ordered Al$_{0.25}$In$_{0.75}$N [P$\bar{4}$3m, No. 215] by PET-OMat-S (machine-learned potential) -> isotropic aggregate V$_P$ 6.110 km s⁻¹, transverse acoustic velocity v$_T$ in polycrystalline form 3.383 km s⁻¹, Debye temperature derived from elastic moduli 459.8 K
In3GaSbP3 [R3m] by PBEsol+D3(BJ)-ATM -> isotropic aggregate V$_P$ 4.582 km s⁻¹, transverse acoustic velocity v$_T$ in polycrystalline form 2.448 km s⁻¹, Debye temperature derived from elastic moduli 277.0 K
zinc-blende Si$_{0.5}$Ge$_{0.5}$ by GGA-PBEsol -> isotropic aggregate V$_P$ 6.266 km s⁻¹, transverse acoustic velocity v$_T$ in polycrystalline form 3.792 km s⁻¹, Debye temperature derived from elastic moduli 445.8 K
AlInO$_3$ [R3c, No. 161] by PBEsol+D3(BJ) -> isotropic aggregate V$_P$ 7.140 km s⁻¹, transverse acoustic velocity v$_T$ in polycrystalline form 4.117 km s⁻¹, Debye temperature derived from elastic moduli 630.4 K
Li$_4$Zn$_4$As$_3$P [P$\bar{4}$3m, No. 215] by DFT-LDA -> isotropic aggregate V$_P$ 5.496 km s⁻¹, transverse acoustic velocity v$_T$ in polycrystalline form 3.276 km s⁻¹, Debye temperature derived from elastic moduli 428.8 K
Li$_2$AlGaTe$_4$ [I$\bar{4}$, No. 82] by GGA-PBEsol -> isotropic aggregate V$_P$ 3.247 km s⁻¹, transverse acoustic velocity v$_T$ in polycrystalline form 1.679 km s⁻¹, Debye temperature derived from elastic moduli 181.2 K
Ga$_3$B$_3$As$_5$N [P31m, No. 157] by GGA-PBEsol -> isotropic aggregate V$_P$ 6.199 km s⁻¹, transverse acoustic velocity v$_T$ in polycrystalline form 3.725 km s⁻¹, Debye temperature derived from elastic moduli 487.8 K
Al$_6$N$_4$AsP [Cm, No. 8] by MACE-MPA-0 (machine-learned potential) -> isotropic aggregate V$_P$ 8.419 km s⁻¹, transverse acoustic velocity v$_T$ in polycrystalline form 4.542 km s⁻¹, Debye temperature derived from elastic moduli 635.0 K
cubic barium tin oxide [Pm$\bar{3}$m, No. 221] by r2SCAN+D3(BJ) -> isotropic aggregate V$_P$ 6.554 km s⁻¹, transverse acoustic velocity v$_T$ in polycrystalline form 3.841 km s⁻¹, Debye temperature derived from elastic moduli 526.3 K [measured: longitudinal speed of sound 6150 m/s (cubic perovskite), transverse speed of sound 3333 m/s (cubic, single crystal, 298 K, flux-grown), Debye temperature 522 K (cubic, ceramic, from elastic constants, about 95% dense, ultrasonic pulse-echo)]
InGa$_5$P$_3$As$_3$ [P31m, No. 157] by GFN1-xTB (tight binding) -> isotropic aggregate V$_P$ 4.863 km s⁻¹, transverse acoustic velocity v$_T$ in polycrystalline form 2.664 km s⁻¹, Debye temperature derived from elastic moduli 309.2 K
Mg$_2$PbO$_4$ [Fd$\bar{3}$m, No. 227] by SevenNet-l3i5 (machine-learned potential) -> isotropic aggregate V$_P$ 5.253 km s⁻¹, transverse acoustic velocity v$_T$ in polycrystalline form 2.724 km s⁻¹, Debye temperature derived from elastic moduli 391.6 K
PbSbAsO6 [P312] by DFT-LDA -> isotropic aggregate V$_P$ 5.183 km s⁻¹, transverse acoustic velocity v$_T$ in polycrystalline form 2.757 km s⁻¹, Debye temperature derived from elastic moduli 386.8 K
InGa$_2$AlSb$_2$As$_2$ [Cm, No. 8] by PET-OMAD-S (machine-learned potential) -> isotropic aggregate V$_P$ 4.174 km s⁻¹, transverse acoustic velocity v$_T$ in polycrystalline form 2.329 km s⁻¹, Debye temperature derived from elastic moduli 257.2 K
platinum diarsenide (PtAs$_2$) [Pa$\bar{3}$, No. 205] by PET-OMat-S (machine-learned potential) -> isotropic aggregate V$_P$ 4.863 km s⁻¹, transverse acoustic velocity v$_T$ in polycrystalline form 2.750 km s⁻¹, Debye temperature derived from elastic moduli 343.9 K [measured: Debye temperature 325 K (approximate)]
Ga$_4$AlSb$_3$As$_2$ [Imm2, No. 44] by MACE-MPA-0 (machine-learned potential) -> isotropic aggregate V$_P$ 4.171 km s⁻¹, transverse acoustic velocity v$_T$ in polycrystalline form 2.325 km s⁻¹, Debye temperature derived from elastic moduli 256.3 K
AlGa$_3$PSb$_3$ [Pm, No. 6] by PET-OMAD-S (machine-learned potential) -> isotropic aggregate V$_P$ 4.308 km s⁻¹, transverse acoustic velocity v$_T$ in polycrystalline form 2.391 km s⁻¹, Debye temperature derived from elastic moduli 266.4 K
Ga$_2$AlAs$_2$N [Pm, No. 6] by PET-OMat-S (machine-learned potential) -> isotropic aggregate V$_P$ 5.438 km s⁻¹, transverse acoustic velocity v$_T$ in polycrystalline form 3.113 km s⁻¹, Debye temperature derived from elastic moduli 387.6 K
zinc-blende CdSe [F-43m] by DFT-LDA -> isotropic aggregate V$_P$ 3.717 km s⁻¹, transverse acoustic velocity v$_T$ in polycrystalline form 1.685 km s⁻¹, Debye temperature derived from elastic moduli 187.8 K [measured: CdSe (P63mc): longitudinal speed of sound 3.63 km/s, transverse speed of sound 1.54 km/s (300 K), Debye temperature 181 K]
CuNiZn$_2$S$_8$ [P$\bar{1}$, No. 2] by GGA-PBEsol -> isotropic aggregate V$_P$ 6.042 km s⁻¹, transverse acoustic velocity v$_T$ in polycrystalline form 3.242 km s⁻¹, Debye temperature derived from elastic moduli 429.8 K
cubic caesium niobate by DFT-LDA -> isotropic aggregate V$_P$ 7.393 km s⁻¹, transverse acoustic velocity v$_T$ in polycrystalline form 4.362 km s⁻¹, Debye temperature derived from elastic moduli 604.4 K
zinc-blende gallium antimonide [F$\bar{4}$3m, No. 216] by PET-MAD-S 1.6 (machine-learned potential) -> isotropic aggregate V$_P$ 3.962 km s⁻¹, transverse acoustic velocity v$_T$ in polycrystalline form 2.273 km s⁻¹, Debye temperature derived from elastic moduli 244.9 K [measured: longitudinal speed of sound 4.26 km/s (298 K), transverse speed of sound 2.52 km/s, Debye temperature 270 K (sphalerite, at 80 K)]
FeCoNi [I4mm, No. 107] by GGA-PBE -> isotropic aggregate V$_P$ 5.566 km s⁻¹, transverse acoustic velocity v$_T$ in polycrystalline form 2.668 km s⁻¹, Debye temperature derived from elastic moduli 398.9 K
In$_4$AlP$_3$SbAs [Pm, No. 6] by PET-MAD-S 1.6 (machine-learned potential) -> isotropic aggregate V$_P$ 4.508 km s⁻¹, transverse acoustic velocity v$_T$ in polycrystalline form 2.426 km s⁻¹, Debye temperature derived from elastic moduli 269.4 K
lithium zinc phosphide (LiZnP) [F$\bar{4}$3m, No. 216] by PET-OMAD-S (machine-learned potential) -> isotropic aggregate V$_P$ 6.106 km s⁻¹, transverse acoustic velocity v$_T$ in polycrystalline form 3.792 km s⁻¹, Debye temperature derived from elastic moduli 502.4 K